Calculated properties

| Formula | Space group | Case | Theory | Remark | Result |
|---|---|---|---|---|---|
| hcp Co | P63/mmc | Ta on Co's site | DFT-PBEsol | - | site-projected magnetic moment at the solute, μ<sub>solute</sub> -0.4 μB; change in total magnetic moment due to the defect -5.4 μB |
| O vacancy with added H near the interface of orthorhombic Hf0.5Zr0.5O2(100) on amorphous SiO2 | - | 0.7 Å into the orthorhombic Hf0.5Zr0.5O2 from interface 1 | DFT-HSE06 | one site in one model; the passivant doesn't stay bonded at the defect; includes a wider rearrangement of the stack; its depth differs with its charge; not checked against measurements | passivation reaction energy (negative if exothermic) exchanging atoms with H2 molecules (Fermi level at mid-gap of orthorhombic Hf0.5Zr0.5O2) -1.11 eV |
| amorphous In-Zn oxide (In:Zn = 1:1) | - | O atom (neighbours In at 2.15 Å (which has 5 O), In at 2.21 Å (6 O), In at 2.26 Å (6 O), In at 2.45 Å (5 O)), defect-free, quenched sample 2 | LAK ΔSCF on r²SCAN geometries | not checked against measurements; a learned potential made the glass | O 1s core-level shift (CLS) from the mean O binding energy in the pristine film -0.17 eV |
| rutile TiO2 | - | (111) film strained 25% of the way to the lattice of IrO2, space group C2/m, the ideal rutile cell's axes a ≤ b, single domain at 0 K and fixed strain | DFT-PBEsol | the same calculation in r2SCAN+rVV10 missed its lab check; its symmetry isn't settled; undoped rutile TiO2 comes out much too soft | avg. static dielectric constant κ 378; static dielectric constant perpendicular to the film 441; ε<sub>s</sub> along a 219; static dielectric tensor component ε<sub>bb</sub> 219; ε<sub>c</sub>(0) 700 |
| anion fragmentation (V(SH)<sub>2</sub>⁻ → V(SH) + SH⁻, gas phase) | - | - | ωB97M-V//ωB97X-D3(BJ) | not checked against measurements | dissociation energy D_0 2.75 eV |
| H-covered Si(110) surface, apart from the reacting sites | - | reaction GeH3* + H* → GeH2* + H2(g) (elimination from an adsorbed fragment; the group's H leaves with the other site's H) at two bonded surface atoms (Ge-GeH3 and Ge-H), 1.25 nm² cell | rev-vdW-DF2//r²SCAN+rVV10 | not checked against measurements; may be too high, as the path was followed without spin; the path's product lies well above the lowest | energy barrier of the reverse surface reaction, from adsorbed products 0.27 eV |
| gaseous CuCl(NCMe) | - | name: (acetonitrile)chlorocopper | ωB97X-D3(BJ) | - | net atomic charge of copper in the Hirshfeld scheme 0.31 e; net atomic charge of chlorine in the Hirshfeld scheme -0.47 e; Hirshfeld charge on the acetonitrile ligand 0.17 e |
| reaction H2* → 2 H* on Si-terminated C54-TiSi2(111) precovered with 8.8 Si per nm² | - | 1.36 nm² cell | r²SCAN+rVV10//rev-vdW-DF2 | not checked against measurements | surface reaction energy ΔE, each adsorbate in its own cell -0.59 eV |
| polar Pca2₁ phase of HfO<sub>2</sub> with 6.25 cat.% Ce | - | clamped to the polar phase's (001) plane at -3% biaxial strain, in its own lowest orientation, one quasi-random Hf30Ce2O64 cell | r²SCAN+rVV10 | - | volume/cation 33.10 Å3; in-plane film stress, averaged over the two in-plane directions (tensile > 0) -5.3 GPa |
| the gas-phase ligand exchange Pt(CH3)2(CO)2 + Zn(C2H5)2 → Pt(C2H5)(CH3)(CO)2 + Zn(C2H5)(CH3) | - | - | ωB97X-D3(BJ) | - | Δ<sub>r</sub>S(298 K, 1 bar) -0.3 J/(mol K); ZPE correction to ΔH<sub>rxn</sub> -0.2 kJ mol⁻¹ |
| bare Cu(111) surface | - | reaction Hf(NMe2)4 → C8H23HfN4* + H* (by C-H scission; Hf(NMe2)4 = tetrakis(dimethylamido)hafnium) at a full inhibitor layer of diethyl sulfide (bound by Et2S → C4H9S* + ½ H2; 2.7 per nm²), less one molecule per cell,, 1.48 nm² cell, gas at 10 Pa | transition-state theory on optB88-vdW//r²SCAN+rVV10 | not checked against measurements; with estimated vibrations | Arrhenius activation energy at 250 °C, relative to the adsorbed state 1.18 eV; log10 of the rate constant from the adsorbed state in s⁻¹ at 250 °C -1.5; decadic logarithm of the reverse reaction rate constant, k in s⁻¹, at 250 °C 8.1; log10 of the reactive sticking coefficient at 250 °C -10.2 |
| amorphous-phase Zr<sub>2</sub>Al<sub>2</sub>O<sub>7</sub> | - | one H2O molecule, at one cell's lowest site, centred 2.08 Å from the nearest atom of the undisturbed glass, closest contact H to O 1.44 Å, at rest | r²SCAN+rVV10 | a learned potential made the glass; for the intact gas, which may also react with the glass | 7th largest harmonic wavenumber of the guest species with the host immobilized 460 cm-1; 8th largest harmonic wavenumber of the guest species with the host immobilized 400 cm-1; 9th largest harmonic wavenumber of the guest species with the host immobilized 320 cm-1 |
| O vacancy decorated with two H atoms in amorphous InGaZnO<sub>4</sub> quenched at 3 K/ps | - | mean over sites, Fermi level at the conduction band minimum, against ½O2 and ½H2 | DD-PBE0 | a learned potential made the glass; not checked against measurements | energy of formation for charge state +2 3.69 eV; energy of formation for charge state 0 3.92 eV |
| dissociative electron capture by gaseous MoBr(CO) to give Mo(CO)⁻ and atomic bromine | - | - | CCSD(T)//ωB97X-D3(BJ) | not checked against measurements; a ground state's spin is unsure | thermodynamic threshold energy at 0 K 3.20 eV |
| monoclinic HfO2(010) between W(110) electrodes | - | O atom (bonded to 2 Hf at 2.08 to 2.18 Å and 2 W at 2.18 to 2.22 Å; 1.7 Å into the monoclinic HfO2(010) from the electrode's outer plane) in a stack | DFT-r2SCAN | one small model of the interface | Bader atomic charge Q<sub>B</sub>(O) in the electronic ground state -1.36 e; on-site electron population difference, core-hole state minus ground state, in bands within ~1 eV of E<sub>F</sub> -0.01 |
| CH<sub>3</sub>NH* -> CH<sub>3</sub>N* + H* on PtSi(011) with Si termination, in the b < a < c setting | - | - | RPBE//rev-vdW-DF2 | not checked against measurements; the surface itself rearranges | surface reaction energy ΔE, each adsorbate in its own cell 0.68 eV |
| hydrogen-covered 2×1 silicon (001) surface | - | band of the bend of SiH bonded to B and two Si (mixed with the rock of BH2 bonded to two Si; the higher in wavenumber of 2 such; one mode per cell) at the reacting site after the step BH3(g) + H* → BH2* + H2(g) (at a surface Si atom), 2.4 nm² cell | r²SCAN+rVV10 | the product may have lower forms | participation of the named motion in the band 73 % |
| amorphous SiO2 of low density | - | one Ar atom, at one cell's lowest site, centred 3.35 Å from the nearest atom of the undisturbed glass, closest contact Ar to O 3.36 Å | rev-vdW-DF2 on r²SCAN+rVV10 geometries | not checked against measurements; the glass is a bond-switching model | incorporation energy relative to the isolated gas species (negative if bound) -0.21 eV |
| an extra Tl atom in organosilicate glass (SiCOH) with CH2 as a quarter of its bridges | - | charge +3, Fermi level at mid-gap, mean over cells' lowest sites | PBEsol on r²SCAN geometries | not checked against measurements; the glass is a bond-switching model | heat of solution relative to bulk Tl 6.26 eV; E<sub>sol</sub> (ref. free Tl atom) 3.88 eV |
| layered hexagonal (held flat) ZnO with Li on 4.17% of the cation sites and In on 4.17% of the cation sites | - | stress-free, one quasi-random Zn44Li2In2O48 cell | r²SCAN+rVV10 | - | mean Bader net atomic charge on zinc 1.31 e; mean Bader net atomic charge on lithium 0.90 e; mean Bader net atomic charge on indium 1.89 e; mean Bader net atomic charge on oxygen -1.32 e |
| gas-phase reaction Fe(dmap)2 + H2O → Fe(OH)(dmap) + Hdmap | - | dmap: 1-dimethylamino-2-propoxo | ωB97M-V//PBE0-D3(BJ) | not checked against measurements; a ground state's spin is unsure | heat of reaction at 298 K (ΔH, negative if exothermic) 59.8 kJ mol⁻¹; ΔG (298 K, 1 bar) 41 kJ mol⁻¹; ΔG (500 K, 1 bar) 27 kJ mol⁻¹; ΔG (700 K, 1 bar) 13 kJ mol⁻¹ |
| a-Ta<sub>2</sub>O<sub>5</sub> (4.7 OH/nm²) | - | reaction O-H* + MoO2Cl2 → O-MoO2Cl* + HCl, 1.27 nm² cell | r²SCAN+rVV10 | one patch of a glass that a learned potential made; other bonds change too; the slab has a lower form | d<sub>TS</sub>(H–Cl) of the bond formed in the reaction 1.46 Å; d<sub>TS</sub>(Mo–O) of the bond formed in the reaction 1.83 Å; d<sub>TS</sub>(O–H) of the bond cleaved in the reaction 1.34 Å; d<sub>TS</sub>(Mo–Cl) of the bond cleaved in the reaction 3.61 Å; lower bound on ν<sub>imag</sub> of the transition state 232 cm-1 |
| the reaction Mo((CH3)3CNH)(NH)* → Mo(NH)* + (CH3)3CNH* on Mo/N-terminated β-Mo2N(001) | - | - | harmonic transition-state theory on r²SCAN+rVV10//rev-vdW-DF2 | the same calculation in rev-vdW-DF2 missed its lab check on barriers; the program warned about an electronic state; no saddle was found on the path | log₁₀(k_−1/s⁻¹), reverse step, per site with θ = 1 for each reacting adsorbate, T = 300 °C 12.9 |
| NiSi(010) (clean surface, Pnma indexing, b = shortest axis) | - | C atom (in C2H5; bonded to 2 H and C, and to Si of the surface) of reacted ZnEt2 (split into C2H5Zn (on Ni and Si) and C2H5 (on Si)), coverage 0.44 per nm² | RPBE ΔSCF on r²SCAN+rVV10 geometries | its lab check passed, but had no case like this; the thin slab distorts; the surface is metastable, as it has a lower form; other products may be lower | C 1s XPS peak position on a Fermi-referenced binding-energy scale calibrated with one measured line 283.71 eV |
| gaseous Zn(NHMe)2 | - | name: bis(methylamido)zinc | binary-encounter-Bethe (BEB) theory on Hartree-Fock orbitals with an ωB97M-V threshold | not checked against measurements | maximum total electron-impact ionization cross section 13.7 Å²; energy of the electron-impact ionisation cross-section maximum 78 eV |
| β-Si3N4 | P63/m | interstitial Fe, charge +2, spin 2, about Ci symmetry, nucleus: Fe with 6 N at 2.38 Å, part of the defect and with the most spin | r²SCAN on HSE06 geometries | transition-metal guests' couplings missed their lab check; the orbital term is left out, and may be large | isotropic ⁵⁷Fe hyperfine coupling constant A<sub>iso</sub> -11.1 MHz; axial component T of the ⁵⁷Fe hyperfine tensor (A∥ = a<sub>iso</sub> + 2T) 5.28 MHz |
| aluminum and niobium co-doped o-HfO<sub>2</sub> (Pbcn), dopant contents 3.12% Al and 3.12% Nb of cation sites | - | stress-free, one quasi-random Hf30AlNbO64 cell | DFT-r2SCAN | not checked against measurements | pseudocubic short-axis length 4.886 Å; pseudocubic lattice parameter b<sub>pc</sub>, with a<sub>pc</sub> ≤ b<sub>pc</sub> ≤ c<sub>pc</sub> 5.199 Å; longest pseudocubic axis 5.720 Å |
| amorphous In-Ga-Zn oxide (In:Ga:Zn = 1:1:2) | - | O atom (bonded to 2 Ga and 1 Zn at 1.83 to 1.93 Å), defect-free, quenched sample 5 | LAK on r²SCAN geometries | such values missed their lab check; a learned potential made the glass | nuclear quadrupole coupling constant C_Q of ¹⁷O 4.40 MHz |
| amorphous In-Ga-Zn-O (In:Ga:Zn = 1:3:2) | - | O atom (bonded to 3 Ga and 1 Zn; to 2 Ga and 1 Zn without the defect; 2.51 Å from the defect) at an O vacancy holding two H (charge 0; as two H on metals; the missing O was bonded to 2 Ga and 1 Zn; nearest metals Ga at 1.9 Å, Ga at 2.0 Å, Zn at 2.2 Å, Ga at 3.1 Å and Ga at 3.2 Å) | DFT-r2SCAN | such values missed their lab check; a learned potential made the glass | nuclear quadrupole coupling constant C_Q of ¹⁷O -4.29 MHz; quadrupolar asymmetry 0.64 |
| a-MoO<sub>3</sub> surface (4.1 OH nm⁻²) representing the native oxide of molybdenum | - | reaction [C6H6N]* + MoCl5 → Cl* + [C6H6N]MoCl4 at a full inhibitor layer of aniline (bound by aniline + OH* → C6H6N* + H2O; 2.7 per nm²), less one molecule per cell,, 1.46 nm² cell, gas at 10 Pa | transition-state theory on optB88-vdW//r²SCAN+rVV10 | not checked against measurements; a structure isn't fully relaxed; an inhibitor lifts off the surface, over an unknown barrier; from a constrained structure, not a true saddle; its electronic state is in doubt; one patch of a glass that a learned potential made; with estimated vibrations | Arrhenius activation energy at 400 °C, relative to the adsorbed state 1.17 eV; log10 of the rate constant from the adsorbed state in s⁻¹ at 400 °C 4.5; log10 of the reactive sticking coefficient at 400 °C -0.3 |
| an isolated pair of neutral Sc and Ag atoms | - | lowest electronic state found, the interaction energy over the bare nuclei's repulsion | scalar-relativistic r²SCAN | not checked against measurements | screening function at an interatomic distance of 0.6 Å 0.0412; screening function at an interatomic distance of 0.7 Å 0.0273; screening function at an interatomic distance of 0.8 Å 0.0182; screening function at an interatomic distance of 0.9 Å 0.0125; screening function at an interatomic distance of 1 Å 0.00874; screening function at an interatomic distance of 1.1 Å 0.00619 |
| gas-phase dissociative ionization e⁻ + guan → (CH3)2CHNCNCH(CH3)2⁺ + NMe2 + 2 e⁻ | - | parent molecule: the neutral radical of the N,N'-diisopropyl-2-dimethylamidoguanidinato ligand | B2GP-PLYP-D3(BJ)//ωB97X-D3(BJ) | not checked against measurements | thermodynamic threshold energy at 0 K 8.94 eV |